DFT results

Crystal & Space group & Method & Remark & Result \\
\hline
monoclinic Zr$_3$GaN$_5$ & C2/m, monoclinic & DFT-r2SCAN & - & mean atomic volume 13.0 Å^3/atom \\
Ga3TiO6 & C2 & r2SCAN+U & - & enthalpy of formation -2.38 eV/atom \\
tetragonal Ni$_6$CrMo & P4/mmm, tetragonal & DFT-r2SCAN & - & volumetric mass density 9.20 g/cm3; formation energy with respect to competing phases 19 meV atom⁻¹; cohesive energy of the solid 4.64 eV/atom; density of states at the Fermi level 0.61 per eV per atom \\
triclinic NbBiSbSe$_6$ & P$\bar{1}$, triclinic & r2SCAN+rVV10 & without spin-orbit coupling & calculated bandgap energy 0.17 eV \\